Computed values

beta-Si₃N₄, nitrogen self-interstitial (Nᵢ), net magnetization 0 μB (q = +1), 1 μB (q = 0); HISS; ΔQ (+1/0) 1.07 amu^½ Å; peak atomic displacement for the +1/0 charge-state pair 0.11 angstrom
baddeleyite-type HfO₂, rhenium on the hafnium site (ReHf), spin magnetic moments of 1 and 0 μB in charge states -2 and -3, respectively, metastable in charge state -2; DD-r2SCAN (remark: one charge is never the lowest (negative U)); ΔQ (-2/-3) 2.40 amu^½ Å; peak atomic displacement for the -2/-3 charge-state pair 0.13 angstrom
low quartz (SiO₂), iridium on the silicon site (IrSi), net magnetization 2 μB (q = -1), 1 μB (q = -2); HISS; ΔQ (-1/-2) 3.24 amu^½ Å; peak atomic displacement for the -1/-2 charge-state pair 0.39 angstrom
Si, rhodium interstitial (Rhᵢ), net magnetization 1 μB (q = 0), 0 μB (q = -1); DFT-HSE06; ΔQ (0/-1) 4.41 amu^½ Å; peak atomic displacement for the 0/-1 charge-state pair 0.41 angstrom
wurtzite GaN [P63mc], Co on Ga's site, net spin 4 μB at charge 0 and 3 μB at charge -1; HISS; ΔQ (0/-1) 0.92 amu^½ Å; peak atomic displacement for the 0/-1 charge-state pair 0.09 angstrom
bixbyite In₂O₃ [Ia3̄], oxygen vacancy neighboring an oxygen vacancy (VO–VO), spin magnetic moments of 1 and 0 μB in charge states +3 and +2, respectively, metastable in charge state +3; HISS (remark: one charge is never the lowest (negative U); the pair isn't bound at some charges); ΔQ (+3/+2) 3.17 amu^½ Å; peak atomic displacement for the +3/+2 charge-state pair 0.25 angstrom
HfSiO₄ [I4₁/amd], oxygen vacancy (VO), net magnetization 0 μB (q = +2), 1 μB (q = +1); HISS (remark: one charge is never the lowest (negative U)); ΔQ (+2/+1) 6.95 amu^½ Å; peak atomic displacement for the +2/+1 charge-state pair 0.84 angstrom
ZnGaInO₄ [P2/m], vanadium on the gallium site, ordered-cation model, N↑ − N↓ equivalent to 0 μB at q = +2 and 1 μB at q = +1; HISS; ΔQ (+2/+1) 2.55 amu^½ Å; peak atomic displacement for the +2/+1 charge-state pair 0.14 angstrom
zincblende Si₀.₅Ge₀.₅, platinum on the silicon site (PtSi), ordered-alloy cell, N↑ − N↓ equivalent to 1 μB with defect charge -1 and 0 μB with defect charge -2; DFT-r2SCAN (remark: the same atoms are lower as another defect; the spin is unsure; one charge would lose its carrier to a band); ΔQ (-1/-2) 2.96 amu^½ Å; peak atomic displacement for the -1/-2 charge-state pair 0.14 angstrom
Ge, substitutional nitrogen dopant (NGe), net magnetization 0 μB (q = +1), 1 μB (q = 0); DFT-HSE06; ΔQ (+1/0) 0.85 amu^½ Å; peak atomic displacement for the +1/0 charge-state pair 0.02 angstrom
sinoite (Si₂N₂O), nitrogen vacancy (VN), net magnetization 0 μB (q = +1), 1 μB (q = 0); DFT-r2SCAN (remark: the same atoms are lower as another defect); ΔQ (+1/0) 3.16 amu^½ Å; peak atomic displacement for the +1/0 charge-state pair 0.39 angstrom
4H-SiC, cobalt on the silicon site (CoSi), Si_h site, net magnetic moment 1 μB at q = 0 and 2 μB at q = -1, not the lowest-energy form but a metastable one at q = -1; HISS; ΔQ (0/-1) 0.80 amu^½ Å; peak atomic displacement for the 0/-1 charge-state pair 0.06 angstrom
interstitial H near the interface of amorphous Al2O3 on amorphous InGa3Zn2O8, 2.6 Å into the amorphous Al2O3 from interface 1, bonded to 1 O at charge +1, bonded to 1 Al at charge -1; DFT-HSE06 (remark: one site in one model; one charge is only metastable; this method missed its lab check; includes rebonding); ΔQ (+1/-1) 12.8 amu^½ Å
InP, gallium on the phosphorus site (GaP), net magnetization 3 μB (q = +1), 2 μB (q = 0); DFT-HSE06 (remark: the same atoms are lower as another defect; the spin is unsure); ΔQ (+1/0) 3.28 amu^½ Å; peak atomic displacement for the +1/0 charge-state pair 0.13 angstrom
hexagonal La2O3 [P-3m1], Mn on La's site, net spin 2 μB at charge +2 and 3 μB at charge +1; DFT-HSE06 (remark: one charge is never the lowest (negative U)); ΔQ (+2/+1) 3.19 amu^½ Å; peak atomic displacement for the +2/+1 charge-state pair 0.26 angstrom
substitutional C on the Si site near the SiO₂/4H-SiC(11̄00) interface, site coordinated to 4 C in the 4H-SiC layer, at a distance of 2.8 Å from interface 1; DFT-HSE06 (remark: one site in one model; one charge is only metastable; not converged with the cell's size; this method missed its lab check; includes rebonding); ΔQ (0/-2) 6.4 amu^½ Å